Computed values

[vdW-DF-C09] BaMgPF (space group P4/nmm, #129), (100) facet, t_film = 8.6 Å (remark: doubtful: it includes the strain energy of another functional's geometry): specific surface energy = 1.07 J/m^2
[DFT (r2SCAN)] In5GaF8 (space group I-4, #82): unit-cell parameter a = 7.321 Å, c = 10.39 Å
[DFT (PBEsol)] UMoC2 (space group Pnma, #62), substitutional W impurity at the Mo site (W_Mo), 25% W doping: density of states within about 0.4 eV of the Fermi energy = 0.923 states/eV per atom
[hybrid DFT (HSE06)] Y4HfRh5 (space group P4/mmm, #123): density of states within about 0.2 eV of the Fermi energy = 0.387 states/eV per atom